Simulation summary

neutral complex [MoOCl2(OH)(H2O)2] in water, octahedral, doublet by B3LYP-D4/C-PCM with 12 explicit outer waters → Mo–Cl bond length (avg.) 2.424 angstrom, ⟨r(Mo–O_oxo)⟩ 1.673 angstrom, average Mo–OH bond length 1.946 angstrom, average Mo–O_w bond distance 2.226 angstrom, hydrogen-bond number N_HB (donor: solute, acceptor: outer waters) 5, number of solute–outer water hydrogen bonds with the solute as acceptor 4
monoanion [MoOCl2(OH)2(H2O)]⁻ in water solution, octahedral, doublet by B3LYP-D4/C-PCM with 12 explicit outer waters → Mo–Cl bond length (avg.) 2.474 angstrom, ⟨r(Mo–O_oxo)⟩ 1.684 angstrom, average Mo–OH bond length 1.943 angstrom, average Mo–O_w bond distance 2.467 angstrom, hydrogen-bond number N_HB (donor: solute, acceptor: outer waters) 3, number of solute–outer water hydrogen bonds with the solute as acceptor 5